{"compound": "tetragonal Ba3 Ca1 Zn2 (1 0 0) surface", "space_group": "P4mm, No. 99", "system": "top layer a half-occupied layer of Ba2Zn, then BaCaZn", "method": "r2SCAN", "shift of the outer Zn atoms toward the vacuum, relative to the slab midplane [Å]": -0.55, "shift of the outer Ba atoms toward the vacuum, relative to the slab midplane [Å]": 0.00}
{"compound": "orthorhombic Lu1 Ni1 O3 (0 1 0) surface", "space_group": "Imma, No. 74", "system": "top layer O, then Ni", "method": "r2SCAN", "work function Φ [eV]": 6.45}
{"compound": "orthorhombic Al2 O4 Pb1 (1 2 0) surface", "space_group": "Ama2, No. 40", "system": "top layer a half-occupied layer of O, then O and Al, from the bulk band edges", "method": "r2SCAN", "E_vac − E_CBM [eV]": 2.40}
{"compound": "half-Heusler HfPdSn (1 1 1) surface", "space_group": "F-43m, No. 216", "system": "top layer Hf, then Pd, from the bulk band edges", "method": "r2SCAN", "E_vac − E_CBM [eV]": 3.22}
{"compound": "triclinic As1 Bi1 Mn1 O5 (0 0 1) surface", "space_group": "P-1, No. 2", "system": "top layer a half-occupied layer of O, then Mn", "method": "r²SCAN+U", "specific surface energy [J/m^2]": 0.80}
{"compound": "rhombohedral Ba6 Nb4 O18 Sn1", "space_group": "R-3m, No. 166", "system": "vacancy on the O sublattice, site 18h at 0.16 0.84 0.53", "method": "HSE06", "remark": "further charges may be stable", "(+2/+1) CTL above the VBM [eV]": 3.57, "(+2/+1) CTL below the CBM [eV]": 1.20, "(+1/0) CTL above the VBM [eV]": 4.12, "(+1/0) CTL below the CBM [eV]": 0.65}
{"compound": "Re2Se3S", "space_group": "P-1", "method": "r²SCAN+rVV10", "volume [Å^3/atom]": 20.4}
{"compound": "monoclinic Al7 N8 Y1", "space_group": "Cm, No. 8", "system": "vacancy on the Y sublattice", "method": "r²SCAN with HSE06 band edges", "(0/-1) CTL above the VBM [eV]": 2.15, "(0/-1) CTL below the CBM [eV]": 2.37, "(-2/-3) CTL above the VBM [eV]": 3.09, "(-2/-3) CTL below the CBM [eV]": 1.44}